Computed values

- BaAuAgSnGe (C2): r²SCAN (remark: doubtful: the cell and its end members may not have kept one structure) energy of mixing from BaAuAgGe2 and BaAuAgSn2 in the I-4m2 structure 8.377 meV/atom
- Ba2Au2Ag2Sn3Ge (C2): HISS+SOC (remark: doubtful: the cell and its end members may not have kept one structure) energy of mixing from BaAuAgGe2 and BaAuAgSn2 in the I-4m2 structure -7.575 meV/atom